Simulation summary

HfRhPdAl [F-43m] by r²SCAN → enthalpy of formation -0.93 eV atom⁻¹
WMgTe3O12 [P2, monoclinic] by r²SCAN → enthalpy of formation -1.46 eV atom⁻¹